Simulation summary

Within r2SCAN, TaMn2Pt3 in P4/mmm is found to have an elastic constant C11 of 366 GPa, an elastic constant C12 of 79.6 GPa, an elastic constant C13 of 150 GPa, an elastic constant C33 of 320 GPa, an elastic constant C44 of 126 GPa and an elastic constant C66 of 63.6 GPa.
potassium thallium copper chloride (KTlCuCl3) in Cmcm was studied in r2SCAN+rVV10, where its mean atoms-in-molecules (AIM) basin volume for K equals 20.8 Å3, its mean atoms-in-molecules (AIM) basin volume for Tl equals 27.9 Å3, its mean atoms-in-molecules (AIM) basin volume for Cu equals 13.8 Å3 and its mean atoms-in-molecules (AIM) basin volume for Cl equals 29.5 Å3.